Calculations on one Ne atom in hydrogenated amorphous silicon nitride (a-SiN:H, 20 at.% H, Si₄₄N₆₂H₂₆ supercell) (site of lowest insertion energy in one supercell, nearest atom of the unperturbed glass 2.12 Å from its center, tightest contact Ne–H 2.16 Å, thermal motion neglected) with r2SCAN+rVV10 (remark: the glass is a bond-switching model) yield a Bader charge of Ne of -0.04 e, a largest displacement of an atom of the glass of 0.21 Å and a strain energy of the glass of 0.01 eV.
With PBEsol ΔSCF on r2SCAN+rVV10 geometries, we obtain for an O atom (bonded to H and C, and to Si of the surface) of intact adsorbed iPrOH on CoSi₂(111) (bare, Si-Co-Si termination) (adsorbate coverage of 0.91 per nm²) (remark: not checked against measurements) a core-level O 1s binding-energy shift (relative to O bonded to H and C in gaseous iPrOH, after adding the adsorbate-free surface's work function) of 0.66 eV.
Calculations on a Ge-on-Te substitution in alpha-O₂Te (P4₁2₁2) with DFT (r2SCAN) yield a distance from the Ge atom to its nearest neighbour, O (charge 0) of 1.75 Å, a displacement of the Ge atom from the lattice site (charge 0) of 0.53 Å, a distance from the Ge atom to its nearest neighbour, O (charge -2) of 1.93 Å and a displacement of the Ge atom from the lattice site (charge -2) of 0.02 Å.
Calculations on F_O in an amorphous-HfO₂ stack with Ti₃AlC(001) electrodes on both sides (interface 1, a-HfO₂ side, 8.6 Å from the electrode's surface plane, site bonded to 3 Hf, 7.2×10¹³ /cm²) with LAK (remark: one site in one model) yield a number of Bader electrons that the electrode gains from the defect of 0.07 and a Bader charge of the F atom of -0.82 e.